Calculations on an O atom (bonded to 2 In and 2 Zn; to 1 In and 2 Zn without the defect; 3.41 Å from the defect) at an O vacancy (charge +2; the missing O was bonded to 3 In; nearest metals In at 2.3 Å, In at 2.5 Å, In at 2.7 Å, Ga at 3.2 Å and Ga at 3.6 Å) in low-density non-crystalline InGaZnO4 (mass density 4.75 g/cm³) with r²SCAN (remark: such values missed their lab check; a learned potential made the glass) yield a C_Q(¹⁷O) of -3.22 MHz and an electric-field-gradient (EFG) asymmetry η of 0.12.
Calculations on a Cl atom (in Cl3MoO; bonded to Mo; one of 3 alike) of reacted MoOCl4 (split into Cl3MoO (on O) and Cl (on Si)) on amorphous SiO2 surface with F at an areal density of 4.1 atoms/nm² (coverage 0.69 per nm²) with r2SCAN+rVV10 (remark: one small patch, and a learned potential made the glass; the surface is metastable, as it has a lower form; other products may be lower) yield a r(Cl-Mo) of 2.29 angstrom and a z − z(top heavy atom of the adsorbate-free surface) of 1.5 angstrom.